Formula & Symmetry & System & Method & Remark & Result \\
\hline
tetragonal Tl2HgGeTe4 & No. 121 & - & DFT (LDA) & doubtful: the gap is so narrow that the bands may be crossed or inverted & theoretical smallest direct gap 0.341 eV \\
orthorhombic Au2GeSb & No. 59 & - & PET-MAD-S 1.6 (machine-learned potential) & without LO-TO splitting & ω_max(Γ) 185 cm-1 \\
monoclinic Cd2Hg2SeTe2S & No. 8 & - & SevenNet-0+D3(BJ) (machine-learned potential) & - & frequency of the highest optical mode at Γ in the computed cell 246.3 cm-1; ΔH_mix relative to Cd2Hg2SeTe3 (P3m1) and Cd2Hg2SeS3 (P3m1) 0.152 meV atom⁻¹ \\
HgTl & - & slab model of the (110) surface, with a thickness of about 11 Å & DFT-PBEsol & doubtful & density of states within about 0.2 eV of the Fermi energy 0.470 states/eV per atom \\
cubic Rb2NaRhF6 & No. 225 & (110) facet, 6.0-Å-thick slab & hybrid DFT (HSE06) & - & surface formation energy 0.44 J m⁻² \\
orthorhombic In2Ga2P3As & No. 38 & silicon replacing indium, 1/8 substitution & hybrid DFT (HSE06) & doubtful: it includes the strain energy of another functional's geometry & ΔE_sub 1.43 eV \\
orthorhombic InGaAlSb3 & No. 38 & germanium replacing aluminum, 1/4 substitution & HSE12 & - & density of states within about 0.4 eV of the Fermi energy 0.255 states/eV per atom \\
cubic Zr3Zn3N & No. 227 & tin replacing zinc (6-fold site), 1/12 substitution & HSE12s & - & density of states within about 0.4 eV of the Fermi energy 0.520 states/eV per atom \\